## TiMo3 in Immm
r2SCAN meta-GGA results
DOS at the Fermi level: 0.63 per eV per atom

## LiTl2Cr3F12 in C2
r2SCAN+U results
size of the spin moment per chromium atom with spin-orbit interaction included: 2.35 μ_B

## SrCa2GeN in P4/mmm
r2SCAN meta-GGA results
Im ε_inter at ħω = 0.5 eV: 12
Im ε_inter at ħω = 0.75 eV: 15
Im ε_inter at ħω = 1 eV: 10
Im ε_inter at ħω = 1.25 eV: 4.5
Im ε_inter at ħω = 1.5 eV: 2.9
Im ε_inter at ħω = 2 eV: 1.5

## Y5Sn3 in I4/mcm
r2SCAN meta-GGA results
DOS at the Fermi level: 0.52 per eV per atom

## Na3Ac2PuSe6 in C2/m
r2SCAN+rVV10 results
valence band edge splitting ΔEv between spin channels: 1.02 eV
opposite-spin conduction band edge above the CBM: 0.81 eV

## C17H16N2O3 in P-1
r2SCAN+rVV10 results
calculated VBM–CBM gap: 1.17 eV

## YPt7P2 in I4/mmm
r2SCAN meta-GGA results
V/N: 16.1 Å³/atom

## K2Cr2VS6 in C2/m
r2SCAN meta-GGA results
shortest V–S distance: 2.40 Å
shortest Cr–S distance: 2.42 Å
shortest K–S distance: 3.13 Å

## Sr2LuRhO6 in P21/c
r2SCAN meta-GGA results
shortest Rh–O distance: 1.95 Å
shortest Lu–O distance: 2.16 Å
shortest Sr–O distance: 2.55 Å

## HfRhAu2 in P4/nmm
r2SCAN meta-GGA results
Im ε_inter at ħω = 0.5 eV: 46
Im ε_inter at ħω = 0.75 eV: 31
Im ε_inter at ħω = 1 eV: 18
Im ε_inter at ħω = 1.25 eV: 16
Im ε_inter at ħω = 1.5 eV: 20
Im ε_inter at ħω = 2 eV: 15

## Mg2ScNbO6 in R3
r2SCAN meta-GGA results
main component Vzz of the EFG tensor at Sc: 2.18 ×10²¹ V/m²
asymmetry parameter of the electric field gradient at Sc: 0.00
Sc NQCC (absolute value): 11.6 MHz
frequency of the uppermost Sc NQR line: 2.49 MHz
main component Vzz of the EFG tensor at Nb: 4.01 ×10²¹ V/m²
asymmetry parameter of the electric field gradient at Nb: 0.00

## TiFe6Ga6 in Immm
r2SCAN meta-GGA results
ρ × λ (worst axis): 26.3 ×10⁻¹⁶ Ω m²
transport spin polarization: 51 %